Calculated properties

* Al3ZnSc2 (P6_3/mmc, No. 194): MACE-MPA-0 (machine-learned potential) B0 92 GPa
* IrRuSrSi2 (I-4m2, No. 119): PBEsol B0 111 GPa
* Sr3PdP4 (Immm): PBEsol B0 63 GPa
* PdBaSe2 (Cmcm, No. 63): optPBE-vdW B0 37 GPa
* SiC (P4_2/mnm, No. 136): GFN1-xTB (tight binding) B0 194 GPa; vs measured: SiC (β (cubic), F-43m): bulk modulus = 224 GPa
* AlGaSb2 (Pca2_1, No. 29): PET-OMat-S (machine-learned potential) B0 45 GPa
* Zn3MgSe3Te (P3m1, No. 156): PBEsol B0 55 GPa
* BiGaO4 (Cmmm, No. 65): MACE-MPA-0 (machine-learned potential) B0 150 GPa
* CsAsS3 (Immm): PET-MAD-S 1.6 (machine-learned potential) B0 10 GPa
* Ga2CuPSe2 (I-4m2, No. 119): PET-OMAD-S (machine-learned potential) B0 72 GPa
* SnNa2I3Cl (Amm2, No. 38): PBEsol B0 13 GPa
* InTl4I5 (Immm, No. 71): PBEsol B0 18 GPa